{"compound": "Th2Zn17-type Y2Co17", "system": "transition: Curie", "method": "PBE force theorem, mean field", "mean-field Curie temperature from the magnetic force theorem [K]": 1531}